When WMoS2Se2 (No. 8) is calculated with r2SCAN+D3(BJ), the atomic volume is 19.3 Å^3/atom.
We ran GGA-PBE on IrCo (P63/mmc) (remark: not the ground state) and found that its atomic volume is 12.9 Å^3/atom.
When K2AgGaF6 (Fm-3m) is calculated with GGA-PBE, the atomic volume is 16.3 Å^3/atom.
When SrCa3 (No. 221) is calculated with MACE-MPA-0 (machine-learned potential), the atomic volume is 45.4 Å^3/atom.